DFT results

Within r2SCAN+rVV10, MnNiSn (P6_3/mmc, no. 194) is found to have a D(E) averaged from about 0.2 eV below to about 0.2 eV above EF of 0.558 states/eV per atom, a spin polarization P close to the Fermi level of -54.32 % and a largest local magnetic moment (spin contribution) of 3.880 μ_B.
BaRh2Sb (10-10) (R-3m, no. 166) (slab thickness = 5.2 Å) was studied in DFT-PBEsol, where its D(E) averaged from about 0.2 eV below to about 0.2 eV above EF equals 0.885 states/eV per atom.
Ca2RuGa3 (10-10) (P6_3/mmc, no. 194) (slab thickness = 9.5 Å) was studied in DFT-PBEsol, where its D(E) averaged from about 0.2 eV below to about 0.2 eV above EF equals 0.613 states/eV per atom.
Within DFT-PBEsol, Sc2HfNiCu2Al3 (Amm2, no. 38) is found to have a D(E) averaged from about 0.2 eV below to about 0.2 eV above EF of 0.505 states/eV per atom, an arithmetic mean of the Voigt and Reuss shear moduli of 58.41 GPa, a VRH-averaged elastic modulus E of 150.8 GPa, a Poisson's ratio (Voigt–Reuss–Hill average) of 0.291, a longitudinal sound velocity vl (polycrystalline) of 5.638 km s⁻¹ and a polycrystalline transverse sound velocity of 3.059 km s⁻¹.
Within HISS, NbNi2Al5 (100) (I4/mmm, no. 139) (slab thickness = 9.8 Å) (remark: doubtful) is found to have a D(E) averaged from about 0.2 eV below to about 0.2 eV above EF of 0.229 states/eV per atom.
Within DFT-PBEsol, Zr3CoBi (001) (P2_1/m, no. 11) (slab thickness = 13.9 Å) is found to have a D(E) averaged from about 0.2 eV below to about 0.2 eV above EF of 0.979 states/eV per atom.
Ca3Mg4Sc (110) (P4/mmm, no. 123) (slab thickness = 5.3 Å) was studied in DFT-HSE06 (remark: doubtful), where its D(E) averaged from about 0.2 eV below to about 0.2 eV above EF equals 0.809 states/eV per atom.
Fe7Co2 (0001) (P-3m1, no. 164) (slab thickness = 21.8 Å) was studied in r2SCAN+rVV10, where its D(E) averaged from about 0.2 eV below to about 0.2 eV above EF equals 0.461 states/eV per atom, its spin polarization P close to the Fermi level equals -38.26 % and its largest local magnetic moment (spin contribution) equals 3.068 μ_B.
InSn3Se4 (P4/mmm) was studied in r2SCAN+SOC, where its D(E) averaged from about 0.2 eV below to about 0.2 eV above EF equals 0.191 states/eV per atom.
LaPb (001) (I4_1/amd, no. 141) (slab thickness = 5.5 Å) was studied in DFT-r2SCAN, where its D(E) averaged from about 0.2 eV below to about 0.2 eV above EF equals 1.067 states/eV per atom.
Within DFT-r2SCAN, PtGaGe (110) (F-43m, no. 216) (slab thickness = 8.4 Å) (remark: doubtful) is found to have a D(E) averaged from about 0.2 eV below to about 0.2 eV above EF of 0.499 states/eV per atom.
Within DFT-PBEsol, the (110) surface of Nb4Mo3Cr (P4/mmm) (9.0 Å film) (remark: doubtful) is found to have a D(E) averaged from about 0.2 eV below to about 0.2 eV above EF of 0.894 states/eV per atom.